{"compound": "wurtzite AlN with Zr on 6.25% of the cation sites and compensating vacancies on 2.08% of the cation sites", "system": "(0001) film at +2% biaxial strain, one quasi-random Al44Zr3N48 cell, lowest unconstrained path found for polarization reversal in 48 formula units", "method": "r²SCAN+rVV10", "remark": "not checked against measurements", "barrier height for polarization switching [meV per formula unit]": 65.5}
{"compound": "reaction IrCl(CO)3* → Ir(CO)3* + Cl* on Si-terminated IrSi(011) (axes b < a < c) precovered with 7.6 Cl per nm²", "system": "slab cell with a surface area of 1.57 nm²", "method": "r²SCAN+rVV10//rev-vdW-DF2", "remark": "the same calculation in rev-vdW-DF2 missed its lab check on clean surfaces' barriers; a bond is so stretched that an adsorbate may be little more than its pieces; the layer rearranges into a higher form than its reference, and a lower one may exist; an adsorbed state may be short-lived; it may split as it lands; the barrier may be far too high, as the path may not begin at the reactant's lowest pose", "activation energy (Ea) relative to the adsorbed reactant state [eV]": 0.86}
{"compound": "gaseous InMe2(Me-amd)", "system": "name: (N,N'-dimethylacetamidinato)dimethylindium", "method": "G0W0@ωB97X-D3(BJ)//ωB97X-D3(BJ)", "remark": "not checked against measurements", "EB of occupied level 14 (numbered from the HOMO, degenerate levels grouped) [eV]": 16.2, "EB of occupied level 15 (numbered from the HOMO, degenerate levels grouped) [eV]": 17.2, "EB of occupied level 16 (numbered from the HOMO, degenerate levels grouped) [eV]": 21.0, "EB of occupied level 17 (numbered from the HOMO, degenerate levels grouped) [eV]": 21.1, "EB of occupied level 18 (numbered from the HOMO, degenerate levels grouped) [eV]": 22.5, "EB of occupied level 19 (numbered from the HOMO, degenerate levels grouped) [eV]": 23.1}
{"compound": "NiAl-on-NiAl(100) thermal ALD (Al-terminated starting surface, NiCl2 pulse then AlH(CH3)2 pulse)", "system": "doses: 10 Pa for 2 s then 100 Pa for 10 s, with 5 s purges", "method": "a mean-field microkinetic model on RPBE//rev-vdW-DF2 (worse than guessing on published processes)", "remark": "this model missed its lab check; growth may be false or begin too cold, as the functionals may put it too far downhill; growth from the precursor alone may be false; saturation is unsure, as dense layers rebuild the surface; unlimited, CVD-like growth from an endless supply of gas, off the film's composition, with solid C favoured; the amount may depend on the film's assumed reach; the co-reactant alone keeps depositing its own metal", "net Al growth per cycle at 300 °C [atoms/nm²]": 6200, "net Ni growth per cycle at 300 °C [atoms/nm²]": 32, "net Al growth per cycle at 400 °C [atoms/nm²]": 63000, "net Ni growth per cycle at 400 °C [atoms/nm²]": 31}
{"compound": "Mo3Si", "space_group": "#223", "system": "vacancy-mediated migration of osmium, replacing molybdenum, with a molybdenum-site vacancy as its partner", "method": "RPBE on r²SCAN geometries", "remark": "not checked against measurements", "impurity–vacancy binding energy (positive if attractive) [eV]": 0.43}
{"compound": "GaP", "space_group": "#186", "system": "decohesion between adjacent (10-10) planes, WZ, layer spacing at cut 2.22 Å, both faces Ga–P terminated", "method": "PBEsol on rescaled r²SCAN geometries", "remark": "not checked against measurements", "relaxed work of separation W_sep in the 1×1 surface cell (both surfaces combined) [J/m²]": 1.516, "ideal work of separation W_sep to create two unrelaxed surfaces [J/m²]": 2.43, "σ_max of the rigid traction–separation curve (estimated at the r²SCAN peak position) [GPa]": 18.1}
{"compound": "TS4 for the aqueous cleavage of the Al-P bond in the Al(OH)2(H2O)-PH2 cluster model of AlP by H3PO4", "system": "3 further explicit waters, etchant at 1 mol/L, a path on which the metal first binds the new group; at this point: Al-P breaks", "method": "B3LYP-D4/C-PCM", "r(Al–P_leaving) [Å]": 2.983, "magnitude of the unstable-mode frequency [cm⁻¹]": 59}
{"compound": "a-Si3N4 (NH2 areal density = 4.3 nm⁻², NH areal density = 4.3 nm⁻²)", "system": "etch step (*N)Si(OH)3 + H2O(g) + H2O(g) → *NH + H2O(g) + Si(OH)4(g) (H2O breaking the last Si-N back bond, with a second H2O as the proton's relay; once the site has reacted with 2 H2O), surface Si with pre-reaction bonds to O of 1.63, 1.64 and 1.64 Å and to N of 1.71 Å, of which the 1.71 Å one breaks, lateral cell area 1.16 nm²", "method": "RPBE//r²SCAN+rVV10", "remark": "not checked against measurements; its edge-sharing tetrahedra may be unusually reactive; one patch of a glass that a learned potential made; one site of one small amorphous model; the surface is metastable, as it has a lower form", "energy of reaction for infinitely separated reactants and products [eV]": -0.01, "ΔE_rxn from isolated reactants to adsorbed products (before desorption) [eV]": -0.43, "E_des (both gaseous products together) [eV]": 0.42}
{"compound": "m-ZrO2(-111) carrying 2.3 terminal OH/nm², 2.3 bridging OH/nm² and 2.3 H2O/nm²", "system": "reaction O-H* + InMe3 → O-InMe2* + CH4 (first ligand exchange), in-plane supercell area 1.33 nm²", "method": "transition-state theory on r²SCAN+rVV10", "remark": "this method missed its lab check on barriers; other bonds change too", "log10 of the rate coefficient in s⁻¹ for crossing the barrier out of the adsorbed state at 100 °C": 6.1, "log10 of the rate coefficient in s⁻¹ for crossing the barrier out of the adsorbed state at 200 °C": 7.6, "log10 of the rate coefficient in s⁻¹ for crossing the barrier out of the adsorbed state at 300 °C": 8.6, "log10 of the rate coefficient in s⁻¹ for crossing the barrier out of the adsorbed state at 400 °C": 9.3}
{"compound": "the reaction IrO(EtCp)* → IrO* + (EtCp)* on Ir(211)", "method": "harmonic transition-state theory on optB88-vdW//rev-vdW-DF2", "remark": "the same calculation in rev-vdW-DF2 missed its lab check on barriers; an adsorbate's ring lies on the surface, and has nearly left its metal; no saddle, as the path falls straight to the products", "log10 of the forward rate constant in s⁻¹ at 200 °C": 11.7, "log10 of the forward rate constant in s⁻¹ at 300 °C": 11.8, "log10 of the forward rate constant in s⁻¹ at 400 °C": 11.9}
{"compound": "InGaZnO4 in non-crystalline form", "system": "reaction Ga-O + H2O → Ga-OH + H-O of one molecule with one Ga-O bond, for the bond with the lowest-energy transition state found", "method": "PBE0-D3(BJ) on r²SCAN+rVV10 geometries", "remark": "barely checked against measurements; a learned potential made the glass; probably about 0.2 eV too low, to judge by coupled cluster on molecules; the search is unsure in glasses with a metal; the molecule may have easier ways to react; a higher saddle may lie on the way; includes the molecule's move from another atom, where it may react more easily", "activation energy relative to the molecule's lowest-energy state next to the bond [eV]": 0.90}
{"compound": "the gas-phase dissociative electron attachment e⁻ + V(OH)(OEt)3 → V(OEt)3 + OH⁻", "method": "ωB97M-V//ωB97X-D3(BJ)", "remark": "not checked against measurements", "0 K thermochemical limit for the reaction [eV]": 2.15}
{"compound": "hydroxylated (0001) surface of α-Al2O3 with a bridging OH density of 15.3 nm⁻²", "system": "V atom (in C6H14O3V; bonded to 3 O, and to O of the surface) of the adsorbed product of the step O-H* + VO(OiPr)3 → O-VO(OiPr)2* + iPrOH, θ = 0.73 nm⁻²", "method": "r²SCAN ΔSCF on r²SCAN+rVV10 geometries", "remark": "its lab check passed, but had no case like this; its calibration, in a metal, may not carry over; the product may have lower forms; less sure, as electrons probably drifted into a level that the hole pulls down; less sure for a transition metal in a compound", "V 2p3/2 core ionization energy (relative to the vacuum level of the surface with no adsorbate, calibrated using one experimental peak) [eV]": 521.23}
{"compound": "CH3OH(a) → CH3O(a) + H(a) on Rh(211) precovered with 1.7 hexafluoroacetylacetonato ligands/nm²", "system": "1.78 nm² cell, hfac: hexafluoroacetylacetonate", "method": "optB88-vdW//rev-vdW-DF2", "remark": "the same calculation in rev-vdW-DF2 missed its lab check on clean surfaces' barriers; the layer has a lower arrangement that the search missed; the search may have missed a lower arrangement of the layer; the clean surface's cell may differ in width", "change in transition-state energy from the clean surface, with both energies relative to the gas [eV]": 0.05}
{"compound": "AlI* dissociation to Al* and I* on Al-terminated Ni2Al3(10-11)", "method": "harmonic transition-state theory on rev-vdW-DF2", "remark": "this method missed its lab check on barriers", "log10 of the forward rate constant in s⁻¹ at 200 °C": 10.8, "log10 of the forward rate constant in s⁻¹ at 300 °C": 11.1, "log10 of the forward rate constant in s⁻¹ at 400 °C": 11.3, "log10 of the site-normalized backward rate constant in s⁻¹ at unit coverages, 300 °C": 6.9, "base-10 logarithm of the reactive sticking coefficient at 300 °C": 0.0}
{"compound": "ceria (CeO2)", "system": "Pt_{Ce}", "method": "r²SCAN", "net atomic charge of Pt from Bader analysis, defect charge state +6 [e]": 2.00, "net atomic charge of Pt from Bader analysis, defect charge state +3 [e]": 1.85, "net atomic charge of Pt from Bader analysis, defect charge state +2 [e]": 1.68, "net atomic charge of Pt from Bader analysis, defect charge state 0 [e]": 1.62, "net atomic charge of Pt from Bader analysis, defect charge state -2 [e]": 0.94}
{"compound": "adjacent Nb-on-W and C-on-Se substitution pair in suspended monolayer 2H-WSe2", "method": "r²SCAN+rVV10", "remark": "not checked against measurements", "Eb for neutral pair from neutral constituents (positive = bound) [eV]": -0.07}
{"compound": "amorphous gallium zinc oxide with an atomic Ga:Zn ratio of 1:2", "system": "Zn atom (bonded to 4 O; 1.91 Å from the defect) at an O vacancy (charge 0; the missing O was bonded to 4 Zn; nearest metals Zn at 1.5 Å, Zn at 1.6 Å, Zn at 1.9 Å, Zn at 2.2 Å and Zn at 3.1 Å)", "method": "HSE06 on r²SCAN geometries", "remark": "such values missed their lab check; a learned potential made the glass", "⁶⁷Zn NQCC (C_Q) [MHz]": 14.9}
{"compound": "antimonselite (Sb2Se3)", "system": "K_{i}", "method": "DD-RSH-CAM", "remark": "this charge state isn't settled", "distance between K and its nearest neighbor Se in the -1 charge state [Å]": 3.01}
{"compound": "gaseous GaBr3(C2H4)", "system": "name: tribromo(ethylene)gallium", "method": "binary-encounter-Bethe (BEB) theory on Hartree-Fock orbitals with an ωB97M-V threshold", "remark": "this method missed its lab check", "peak total electron-impact ionisation cross-section [Å²]": 18.9}
{"compound": "MgZn7Se8", "space_group": "F-43m", "system": "interstitial Ru, an ordered alloy", "method": "r²SCAN", "remark": "the spin is unsure; a lower state may be missing", "unpaired electron count at charge +2": 0.0, "unpaired electron count at charge +1": 1, "unpaired electron count at charge 0": 2, "Ru site-projected magnetic moment inside the PAW augmentation sphere, defect charge +1 [Bohr magnetons]": 0.87, "Ru site-projected magnetic moment inside the PAW augmentation sphere, defect charge 0 [Bohr magnetons]": 1.73}
{"compound": "gas-phase ligand exchange between AlH(CH3)2 and SnCl4 to form AlH(CH3)Cl and Sn(CH3)Cl3", "method": "ωB97X-D3(BJ)", "distance between the newly bonded Al and Cl atoms in the first product [Å]": 2.10, "Mayer bond order of the new Al-Cl bond in the first product": 1.16, "net atomic charge of Al in the first product by Hirshfeld partitioning [e]": 0.55, "Sn-C bond length in the second product (bond formed by the reaction) [Å]": 2.10, "Mayer bond index for the Sn-C bond formed in the second product": 1.08, "q(Sn) (Hirshfeld, second product) [e]": 0.56}
{"compound": "the gas-phase dissociation TaF4(NiPr2) → TaF4 + NiPr2", "method": "r²SCAN-D4//ωB97X-D3(BJ)", "remark": "not checked against measurements", "bond dissociation energy at 0 K [eV]": 3.65}
{"compound": "Al(N(CH3)2)3Cl adsorbed on Al-terminated D0₂₃-ZrAl3(110)", "method": "r²SCAN+rVV10//rev-vdW-DF2", "remark": "the same calculation in rev-vdW-DF2 missed its lab check", "E_f [Al(s)/CH4(g)/NH3(g)/HCl(g)/H2(g) references] [eV]": 1.14}
{"compound": "shorted BaTiO3-based FeCAP (P4mm phase, (001) orientation) with Pt(001) electrodes", "system": "17 cation planes thick, ending in TiO2, fcc Pt strained to fit the film, abrupt single-domain model, with Al in place of all the outermost cations at its top interface, polarized toward the top interface, reached by spontaneous reversal from the opposite polarity, planes counted from the interface that the polarization points away from", "method": "r²SCAN+rVV10", "remark": "not checked against measurements", "layer-projected DOS at the Fermi energy, cation layer 7 [per eV per cation]": 0.00053, "layer-projected DOS at the Fermi energy, cation layer 8 [per eV per cation]": 1.7e-05, "layer-projected DOS at the Fermi energy, cation layer 9 [per eV per cation]": 0.0020, "layer-projected DOS at the Fermi energy, cation layer 10 [per eV per cation]": 7.6e-05, "layer-projected DOS at the Fermi energy, cation layer 11 [per eV per cation]": 0.0095, "layer-projected DOS at the Fermi energy, cation layer 12 [per eV per cation]": 0.00030}
{"compound": "CO-precovered Ru(0001) (5.9 CO per nm²) with adsorbed H2", "system": "slab cell with a surface area of 1.02 nm²", "method": "rev-vdW-DF2", "net Bader charge of the adsorbate [e]": -0.03, "Δφ on adsorption [eV]": -0.03, "upper end of the adsorbate's harmonic vibrational spectrum [cm⁻¹]": 2388}
{"compound": "interstitial H near the interface of amorphous HfO2 on amorphous SiO2", "system": "0.8 Å into the amorphous HfO2 from interface 1, bonded to 1 O at charge +1, bonded to 2 Hf at charge -1, Fermi level at the VBM of amorphous HfO2, against H2 molecules", "method": "HISS", "remark": "one site in one model; the H stays a proton, with its electrons on the stack's own atoms; not checked against measurements", "E_form(q = 0) [eV]": 1.93}
{"compound": "alpha-quartz SiO2", "system": "S_{O}, at the chemical-potential limit giving the lowest formation energy, Δμ(S) = -1.14 eV, Δμ(O) = -4.53 eV (elemental references)", "method": "r²SCAN with HSE06 band edges", "remark": "an unsure finite-size correction; not checked against measurements", "ΔEf(q = +2) with the Fermi energy at the VBM [eV]": -1.31}
{"compound": "SiC", "space_group": "#186", "system": "B_i at the 30° C-core Shockley partial in the basal plane, 4H polytype, Burgers vector 1/3⟨1-100⟩, line along ⟨11-20⟩, glide plane (0001), core structure: glide set, with its core atoms paired along the line, one defect per 12.3 Å of line", "method": "dielectric-dependent r²SCAN hybrid on r²SCAN geometries", "remark": "the same calculation in r2SCAN missed its lab check in Si", "defect–dislocation binding energy for q = +1, positive for attraction [eV]": 5.40}
{"compound": "amorphous indium gallium oxide with an atomic In:Ga ratio of 3:1", "system": "O atom (neighbours Ga at 1.85 Å (which has 5 O), In at 2.05 Å (5 O), In at 2.12 Å (5 O); 2.39 Å from the defect) at an O vacancy (charge +2; the missing O was bonded to 3 In and 1 Ga; nearest metals In at 2.2 Å, Ga at 2.2 Å, In at 2.3 Å, In at 2.5 Å and In at 3.3 Å)", "method": "HSE06 ΔSCF on r²SCAN geometries", "remark": "not checked against measurements; a learned potential made the glass; the structure isn't a minimum in HSE06; without the cell's charged background, about 0.2 eV higher per unit of positive charge", "O 1s core-level binding energy shift relative to the O average in the defect-free film [eV]": 0.49}
{"compound": "polar orthorhombic (Pca21) Hf0.5Zr0.5O2 with Ce on 12.5% of the cation sites", "system": "(001) film at +2% biaxial strain, one quasi-random Hf14Zr14Ce4O64 cell, uniform polarization reversal with the polar and spacer layers swapping roles", "method": "LDA", "remark": "the same calculation in r2SCAN+rVV10 missed its lab check; real films switch at far lower fields", "intrinsic coercive field for forward switching, from the steepest slope of the energy path [MV/cm]": 16.2, "theoretical intrinsic coercivity from the steepest slope of the polarization-reversal path, backward [MV/cm]": 18.2}
{"compound": "AlN", "system": "nearest-neighbor S_{N}–Ca_{Al} pair, charge 0, atom: S with 3 Al at 2.18 Å and 1 Ca at 2.47 Å, part of the defect", "method": "HSE06 ΔSCF on r²SCAN geometries", "remark": "such values missed their lab check, which had only other elements", "ΔEB(S 2p) relative to S_N (q = +1) [eV]": -0.77}